Computed values

the wet-chemical oxidation of the Ge-Si bond in native-oxide-capped SiGe (Ge(OSiH3)2(SiH3)-SiH3 cluster) by aqueous H2O2 (3 further explicit waters, etchant at 1 mol/L, multistep oxidation) was studied in ωB97M-V/C-PCM//B3LYP-D4 (remark: this method missed its lab check; in ωB97M-V/SMD it lies below a neighboring minimum, so is no barrier from that side), where its Gibbs energy of the first transition state relative to the separated reactants (Si-O forms and 2 H transfers, 25 °C) equals 77.9 kJ/mol.

The recoil ejection of O from the surface of O/Al(110) at a coverage of 6.7 atoms/nm² (kick along the outward normal to the O atom, which has 2 O-Al bonds to the surface and is outermost, 0.90 nm² cell at 0 K) was studied in r²SCAN, where its mean length of its O-Al bonds to the surface (before the kick) equals 1.73 Å, its Bader charge of the kicked O (before the kick) equals -1.65 e and its mean Bader charge of the Al bonded to it (before the kick) equals 2.46 e.

Ir_{Ga} in gallium phosphide (net spin 1 μB at charge +1 and 0 μB at charge 0) was studied in HISS (remark: the spin is unsure; a lower electronic state was found; from an extrapolated curve; such barriers missed their lab check, and real ones can be far lower), where its classical capture barrier from the configuration-coordinate curves (hole capture at charge 0) equals 0.24 eV.

N on O's site next to a vacancy of O in rhombohedral LaAlO3 [R-3c] (charge +3, atom: Al with 4 O at 1.75 to 1.84 Å and 1 N at 1.87 Å, 1.9 Å from the defect) was studied in r2SCAN ΔSCF (remark: such values missed their lab check, which had only other elements), where its core-level Al 2p binding-energy shift (relative to the perfect crystal) equals -0.03 eV, its initial-state part of the Al 2p shift (relative to the perfect crystal) equals 0.03 eV and its final-state (screening) part of the Al 2p shift (relative to the perfect crystal) equals -0.06 eV.

A Cl atom (in Cl2HSi; bonded to Si; one of 2 alike) of reacted SiHCl3 (split into Cl2HSi (on As) and Cl (on Ga)) on bare GaAs(110) (coverage 0.74 per nm²) was studied in HSE06 ΔSCF on r2SCAN+rVV10 geometries (remark: its lab check passed, but had no case like this; other products may be lower), where its core-level Cl 2p3/2 binding energy (from the vacuum level of the adsorbate-free surface, calibrated to one measured line) equals 204.86 eV.

Within HSE06 on r2SCAN geometries, wurtzite CdS (P63mc) with In on 6.25% of the Cd sites (1.2×10²¹ cm⁻³) (periodic array of neutral dopants, at the undoped r2SCAN+rVV10 lattice, no spin-orbit coupling) (remark: not checked against measurements) is found to have a spectral weight kept by the unfolded band (at the Fermi surface) of 69 %, a share of the band on In (at the Fermi surface) of 24 % and a share of the band on the replaced atom before doping (at the Fermi surface) of 2.9 %.

A surface F atom (bonded to Hf, and to Zr of the adsorbate; 0.1 Å below the adsorbate-free surface's top heavy atom) beside intact adsorbed ZrCl4 on surface-fluorinated (-111)-oriented monoclinic HfO2 (fluorine areal density 18.3 nm⁻²) (coverage 0.76 per nm²) was studied in r2SCAN on r2SCAN+rVV10 geometries (remark: the surface is metastable, as it has a lower form; partly dissociated, with a bond stretched by over 18%), where its Bader charge of F (ground state) equals -0.74 e and its Bader charge of F (with the core hole, counting its charge) equals 0.00 e.

Within r2SCAN+rVV10 + transition-state theory with a kT/h prefactor, a N3≡Si• dangling bond near the Si3N4/Al0.25Ga0.75N polar-face interfaces (1.0 Å into the amorphous Si3N4 from interface 2, the N face, (000-1), of Al0.25Ga0.75N against Si3N4, total charge 0, reaction: Si-H + H2O → Si-OH + H2) (remark: one path at one site in one model; not checked against measurements) is found to have a log10 of the zero-point-corrected forward rate per second (at 125 °C) of -6.7, a log10 of the zero-point-corrected forward rate per second (at 400 °C) of 1.5, a log10 of the zero-point-corrected reverse rate per second (at 125 °C) of -4.8 and a log10 of the zero-point-corrected reverse rate per second (at 400 °C) of 2.7.

The reaction H2(g) + Cl* → H* + HCl(g) (exchange with a surface group; the molecule's H atom bonds to the surface group's Cl atom, and the rest of the molecule stays on the surface) at a surface In atom on otherwise bare InN(11-20) (a neighbouring N bears H, 1.40 nm² cell) was studied in rev-vdW-DF2//r2SCAN+rVV10 (remark: not checked against measurements), where its adsorption energy before reaction (negative if bound) equals -0.09 eV and its reaction energy (from the separated reactants to the separated products) equals 1.18 eV.

a w-Al0.67Sc0.33N(0001) capacitor (Pt(111) electrodes, shorted, V = 0) (8 cation planes thick, ordered alloy with zigzag chains of the rarer cation, fcc Pt strained to fit the film, single domain, with 1/3 O added for each outermost cation at its top interface, polarized away from the top interface, at the interface that the polarization points away from) was studied in r2SCAN+rVV10 (remark: not checked against measurements; an interface reacted), where its areal density of N-N bonds equals 3.6 per nm², its shortest length of N-N bonds equals 1.40 Å and its mean length of N-N bonds equals 1.40 Å.

Those unreacted C-H bonds that were held in place (11 per cell) around the step C-H* + Hf(NMe2)4 → C-Hf(NMe2)3* + HNMe2 on diamond (111) face with all top-layer carbon atoms singly terminated by hydrogen (0.9 nm² cell) was studied in finite-field PBEsol (remark: not checked against measurements; the product may have lower forms; each bond is taken as a local mode), where its summed infrared intensity of their stretches (after the step, field normal to the surface) equals 124 km/mol.

the reaction Si2Cl6* → SiCl2SiCl3* + Cl* on Si-terminated NbSi2(10-12) precovered with 7.8 Cl per nm² (1.53 nm² cell) was studied in r2SCAN+rVV10//rev-vdW-DF2 (remark: the same calculation in rev-vdW-DF2 missed its lab check on clean surfaces' barriers; the surface itself rearranges; the layer rearranges into a lower form than its reference; counts from the reactant's rearranged layer; only an estimate, as no saddle converged), where its activation barrier from the adsorbed reactant equals 2.56 eV.